We ran r2SCAN meta-GGA on cubic intermetallic CaLaAuCd (F-43m) (with the lattice vectors of CaLaAuZn) and found that its bulk modulus is 72 GPa.
We ran rMS-RPBEl on orthorhombic CaCdCu4O6 (calcium cadmium copper oxide) (Pmm2) (remark: doubtful: it includes the strain energy of another functional's geometry) and found that its formation energy is -0.9 eV per atom.
When trigonal Mn2GeCl6 (P-31m) is calculated with HSE06 hybrid DFT, the largest spin moment on one atom is 4.571 μB.
When orthorhombic CdHgSe2 (cadmium mercury selenide) (Imma) is calculated with r²SCAN+SOC (remark: doubtful: it includes the strain energy of another functional's geometry), the energy relative to the P4/mmm order is -2.867 meV/atom.
When PbHfSe3 (Amm2) is calculated with MACE-MPA-0 (machine-learned potential), the formation energy is -0.9 eV per atom.
When orthorhombic LaYAl2O6 (lanthanum yttrium aluminum oxide) (Imm2) (uniaxial strain ∥ [100]: -1.6%) is calculated with DFT (PBEsol), the electron effective mass is 0.79 electron masses.
When triclinic C8H8O2Te2 (P-1) (at 1.5 gigapascals) is calculated with DFT-LDA, the density of states within about 0.4 eV of the Fermi level is 0.092 states/eV per atom.
We ran vdW-DF2 on monoclinic TaZr2S5Te (Cm) (biaxially strained by -0.5% in the (001) plane) (remark: doubtful) and found that its density of states within about 0.2 eV of the Fermi level is 0.438 states/eV per atom.
When tetragonal CZTSe (Cu2ZnSnSe4) (I-42m) is calculated with B3PW91, the theoretical band gap is 0.9 eV. Experimentally, Cu2ZnSnSe4 (tetragonal, I-4) has a band gap of 1.0 eV.
When monoclinic Y6CAs2S3 (C2/m) is calculated with MACE-MPA-0 (machine-learned potential), the volume is 22 Å³ per atom.
When SrLa2Cu3Ag3 (P-62m) is calculated with LAK (remark: doubtful: it includes the strain energy of another functional's geometry), the formation energy is -0.1 eV per atom.
We ran r2SCAN meta-GGA on NbWSi3C5 (P3m1) and found that its density of states within about 0.2 eV of the Fermi level is 0.282 states/eV per atom.
We ran LAK on ZrTi7Au2Ag2 (I4mm) and found that its theoretical band gap is 0.0 eV.
When orthorhombic tantalum digermanide (TaGe2) (Pnma) (with the lattice vectors of MoGe2) is calculated with HSE12, the density of states within about 0.4 eV of the Fermi level is 0.332 states/eV per atom.
When SrCaSc4O8 (Amm2) is calculated with MS-PBEl (remark: doubtful), the hole mass (harmonic mean over directions) is 1.419 m_e.
When Co5Fe3 (Cmmm) is calculated with MEAM (force field), the bulk modulus is 214 GPa.
We ran HSE06 hybrid DFT on monoclinic intermetallic Mo5Pt3Ni2 (Cm) (at 10 gigapascals) and found that its theoretical band gap is 0.0 eV.
We ran optB88-vdW on KVHFBr2 (Pmmm) (on the lattice of KVHFCl2) and found that its magnetic moment is 0.3 μB per atom.
When Rb3SbTe4 (I-43m) is calculated with BEEF-vdW (remark: without LO-TO splitting), the highest zone-center phonon is 172 cm⁻¹.
We ran r2SCAN meta-GGA on Pd6NiAu (P4/mmm) (spins alternating (001) planes) and found that its lattice constant a is 3.917 Å, its lattice constant c is 7.744 Å, its density is 12.50 g/cm³ and its mean distance to the nearest neighbour is 2.706 Å.
We ran r2SCAN meta-GGA on HfZrNi4 (P-3m1) and found that its volume is 14 Å³ per atom.
When orthorhombic intermetallic Co5Ni7 (Cmmm) is calculated with r2SCAN meta-GGA, the formation energy is 0.0 eV per atom.
When rhombohedral Ag3CuSe2 (silver copper selenide) (R32) (biaxially strained by -1% in the (11-20) plane) is calculated with DFT-LDA, the density of states within about 0.2 eV of the Fermi level is 0.048 states/eV per atom, the energy relative to the unstrained cell is 1.343 meV/atom and the mean in-plane stress, positive in tension is -1.123 GPa.
We ran MACE-MPA-0 (machine-learned potential) on tetragonal intermetallic CoTi3Cu4 (P4mm) and found that its lowest optical phonon at the zone centre (negative if imaginary) is 94.25 cm⁻¹.
We ran TPSSh on monoclinic In3GaS4 (indium gallium sulfide) (Cm) (biaxially strained by +2% in the (100) plane) and found that its theoretical smallest direct gap is 1.169 eV.
We ran r2SCAN meta-GGA on rhombohedral In6WO12 (indium tungsten oxide) (R-3) (uniaxial strain ∥ [0001]: +1.2%) and found that its mean transverse strain is -0.393 %.
We ran r2SCAN meta-GGA on orthorhombic CrTi3CN (Amm2) (120° spin-spiral state) and found that its magnetic moment is 0.0 μB per atom.
When trigonal bismuth sulfobromide (BiSBr) (P3m1) is calculated with r²SCAN+D3(BJ), the density is 5.948 g/cm³, the mean distance to the nearest neighbour is 2.832 Å, the lattice constant a is 4.054 Å, the lattice constant c is 6.295 Å and the mean distance from the Br site to its 3 nearest neighbours is 3.049 Å. Experimentally, BiSBr (Pnma) has a density of 6.83 g/cm³ (298 K, X-ray).
When monoclinic C2CdN2Se2 (P21/c) is calculated with TASK, the hole mass (harmonic mean over directions) is 1.363 m_e.
When Fe3Ni (P63/mmc) (at 8 GPa) is calculated with DFT (PBEsol), the lattice constant a is 4.835 Å, the lattice constant c is 3.880 Å, the density is 9.566 g/cm³, the mean distance to the nearest neighbour is 2.386 Å and the mean distance from the Fe site to its 12 nearest neighbours is 2.402 Å.
We ran r2SCAN meta-GGA on tetragonal intermetallic Mn4Co3Pd (P4/mmm) and found that its theoretical band gap is 0.0 eV.
We ran r2SCAN meta-GGA on CaFeCoSiGe (P4mm) and found that its density of states within about 0.4 eV of the Fermi level is 0.519 states/eV per atom, its spin polarisation near the Fermi level is -4.08 % and its largest spin moment on one atom is 2.462 μB.